Computed values

formula  symmetry  case  method  remark  result
FeCo2Pt  P4/mmm  -  EAM (force field)  -  average volume per atom 11.9 Å^3/atom
KAgF2  P63/mmc  -1.5% biaxial strain in the (11-20) plane  r2SCAN+D3(BJ)  -  energy relative to the unstrained structure 1.249 meV per atom; avg. in-plane stress (+ = tension) -0.820 GPa
MgZn3Se2Te2  Pm  -  DFT-PBEsol  without LO-TO splitting  highest phonon wavenumber at q = 0 (without LO–TO splitting) 281 cm⁻¹
PdAuIn4  P4/mmm  -  hybrid DFT (HSE06)  -  elastic constant C33 112.7 GPa; elastic constant C44 37.20 GPa; Poisson's ratio (Hill) 0.313; vL (polycrystal) 3.632 km/s; transverse wave speed cT in a polycrystalline solid 1.894 km/s; Debye temperature ΘD from the average sound velocity 222.7 K
BaSrLaRuO6  R3  -  DFT (r2SCAN)  not the ground state; without LO-TO splitting  highest phonon wavenumber at q = 0 (without LO–TO splitting) 729 cm⁻¹
MoAg2Cu  I4/mmm  -  DFT (r2SCAN)  -  softest optical mode frequency at q = 0 (negative if unstable) 128.5 cm⁻¹
Mg3Ca  Pm-3m  -  DFT (r2SCAN)  doubtful  Fermi velocity averaged over the Fermi surface 7.988 10⁵ m/s
In4AsBi3  P-43m  -  hybrid DFT (HSE06)  -  vL (polycrystal) 3.138 km/s; transverse wave speed cT in a polycrystalline solid 1.706 km/s; Debye temperature ΘD from the average sound velocity 172.1 K
Fe2AgAl3  P4/mmm  -  hybrid DFT (HSE06)  doubtful  average volume per atom 13.2 Å^3/atom
HfZnGa2  P4/mmm  -  DFT (LDA)  -  average volume per atom 15.4 Å^3/atom
Lu2RhNi3  R-3m  -  r2SCAN+rVV10  -  average DOS within approximately ±0.2 eV of the Fermi level 0.865 states/eV per atom
SO2  P2_1  at 1.5 GPa  rVV10  -  softest optical mode frequency at q = 0 (negative if unstable) 74.21 cm⁻¹
Au3Zn2Al  Cmmm  at 2.5 GPa  DFT (r2SCAN)  -  longest Au bond length in the first coordination shell 3.237 Å; relative change in volume ΔV/V0 -1.745 %
Ag2CdSnSe2S2  Pm  -  hybrid DFT (HSE06)  -  excess enthalpy over a mechanical mixture of Pm Ag2CdSnS4 and Pm Ag2CdSnSe4 13.92 meV per atom
TiNb2MoN4  Pmm2  -  r2SCAN+SOC  -  average volume per atom 10.2 Å^3/atom
BaMgAu2Al2  P-3m1  -  DFT-PBEsol  without LO-TO splitting  highest phonon wavenumber at q = 0 (without LO–TO splitting) 298 cm⁻¹